Calculated properties

Q: What does rev-vdW-DF2 give for the band of the scissor of CH2 bonded to two C (mixed with the bend of CH bonded to two C and Ru; 2 modes per cell) at the reacting site after the step Ru(chd)(CO)3 → Ru(chd)(CO)2* + CO (chd = 1,3-cyclohexadiene) on alpha-cristobalite SiO2 (101) surface carrying 4.9 × 10¹⁴ single silanols/cm² (slab model with a cell area of 1.6 nm²) (remark: such values missed their lab check in r2SCAN+rVV10; the product may have lower forms)?
A: The harmonic wavenumber (intensity-weighted mean) is 1438 cm-1.

Q: What does DFT-PBEsol give for the band of the antisymmetric C-H stretch of CH3 bonded to three Mo (the higher in wavenumber of 2 such; one mode per cell) at the reacting site after the step NMe2* → NMe* + CH3* (earlier: NMe2 is adsorbed alone) on pristine Mo(110) (slab model with a cell area of 1.1 nm²) (remark: such values missed their lab check in r2SCAN+rVV10; the product may have lower forms)?
A: The harmonic wavenumber is 2726 cm-1.

Q: What does DFT-PBEsol give for the band of the skeletal bend at Mo bonded to four O (mixed with the motion of the slab's own bonds; one mode per cell) at the reacting site after the step O-H* + O-MoO2Cl* → (O)2MoO2* + HCl (earlier: MoO2Cl2 binds at O-H and loses Cl as HCl) on Si(100)-(2×1), with one OH and one H on each dimer, and every OH on the same side of the row (1.2 nm² cell) (remark: the product may have lower forms; less sure, as it couples to atoms that were held)?
A: The harmonic wavenumber is 328 cm-1.

Task: estimate the RPBE result for Al on Ge's site next to interstitial F in diamond-cubic Ge (Fd-3m) (at the measured lattice, charge 0, C1 but nearly Cs symmetry, local vibrational mode: the 2nd highest of 4, an asymmetric Ge-Al-Ge stretch) (remark: the cell may be too small).
Answer: harmonic wavenumber (64-site cell, one k-point) 407 cm-1

Task: estimate the rev-vdW-DF2 result for the band of the scissor of CH2 bonded to C and Zn (one mode per cell) at the reacting site after the step ZnEt2 → ZnEt* + Et* on pristine Ir(111) (slab model with a cell area of 1.0 nm²) (remark: such values missed their lab check in r2SCAN+rVV10; the product may have lower forms).
Answer: harmonic wavenumber 1396 cm-1

Q: What does rev-vdW-DF2 give for the band of the antisymmetric Si-N stretch of NH bonded to two Si (one mode per cell) at the reacting site after the step N-H* + SiCl4 → N-SiCl3* + HCl on β-Si3N4(0001) with 6.0 NH2 and 6.0 NH per nm² (1.5 nm² cell) (remark: such values missed their lab check in r2SCAN+rVV10; the product may have lower forms)?
A: The harmonic wavenumber is 1015 cm-1.

Q: What does rev-vdW-DF2 give for the band of the bend of OH bonded to Al (mixed with the antisymmetric Al-O stretch of OH bonded to three Al; the lower in wavenumber of 2 such; one mode per cell) on amorphous Al2O3 slab bearing 7.2 OH per square nanometer of surface (slab model with a cell area of 1.1 nm²) (remark: such values missed their lab check in r2SCAN+rVV10; one small patch, and a learned potential made the glass; less sure, as it couples to atoms that were held)?
A: The harmonic wavenumber is 643 cm-1.

Q: What does DFT-r2SCAN give for a complex of interstitial H and a native O interstitial (H_i–O_i) in A-La2O3 (charge -1, at a 6-fold site of O, C2h symmetry, local vibrational mode: the highest of 5, a bend or wag of H across its bonds to O and O) (remark: the structure may be metastable in r2SCAN)?
A: The harmonic wavenumber is 1283 cm-1, the harmonic wavenumber (70-site cell, one k-point) is 1276 cm-1 and the harmonic wavenumber (D in place of the defect's H) is 924 cm-1.

Q: What does HSE06 at r2SCAN's lattice give for Al on Zn's site next to N on Se's site in zinc-blende ZnSe (F-43m) (charge 0, C3v symmetry, local vibrational mode: the highest of 4, shared by the defect's Al and N)?
A: The harmonic wavenumber (64-site cell, one k-point) is 698 cm-1.

Task: estimate the HSE06 at r2SCAN's lattice result for Na substituting for Ga (Na_Ga) in hexagonal GaN (charge 0, Cs but nearly C3v symmetry, local vibrational mode: the 2nd highest of 4, mainly a stretch of N-Na, in a phonon gap) (remark: its lab check passed, but had no case like this).
Answer: harmonic wavenumber 496 cm-1

Task: estimate the DFT-PBEsol result for the band of the antisymmetric Mo-O stretch of O bonded to Mo (one mode per cell) at the reacting site before the step O-MoO2Cl* + H2O → O-MoO2(OH)* + HCl (earlier: MoO2Cl2 binds at O-H and loses Cl as HCl) on amorphous InGaZnO4 slab bearing 6.9 OH per square nanometer of surface (slab model with a cell area of 1.2 nm²) (remark: such values missed their lab check in r2SCAN+rVV10; one small patch, and a learned potential made the glass).
Answer: harmonic wavenumber 915 cm-1

Q: What does rev-vdW-DF2 give for the band of the twist of CH2 bonded to C and Ga (mixed with the rock of CH3 bonded to C; the higher in wavenumber of 2 such; one mode per cell) at the reacting site after the step O-H* + GaEt3 → O-GaEt2* + C2H6 on OH-covered monoclinic HfO2(-111) (2.3 terminal OH nm⁻², 2.3 bridging OH nm⁻²) (slab model with a cell area of 1.3 nm²) (remark: such values missed their lab check in r2SCAN+rVV10; the product may have lower forms)?
A: The harmonic wavenumber is 1216 cm-1.